DFT results

Within DFT-PBEsol, hexagonal ordered Hg$_{0.5}$Zn$_{0.5}$S (P6$_3$mc) (+6.75% shear strain between [1-100] and [0001]) is found to have a hole mass (harmonic mean over directions) of 0.166 m_e, an energy relative to the unstrained cell of 6.509 meV/atom and a shear stress of 1.393 GPa. Within DFT-PBE, trigonal barium cadmium phosphide BaCd$_2$P$_2$ (P-3m1) (-2.4% biaxial strain in the (0001) plane) is found to have an energy relative to the unstrained cell of 11.12 meV/atom and a mean in-plane stress, positive in tension of -2.937 GPa. Within mBJ, orthorhombic ordered PbZr$_{0.5}$Ti$_{0.5}$O$_3$ (Pmm2) is found to have a theoretical smallest direct gap of 2.974 eV. Within PBE+U, tetragonal vanadium bismuth oxide V$_2$BiO$_6$ (P4$_2$/mnm) is found to have a net moment of 0.11 μB per atom.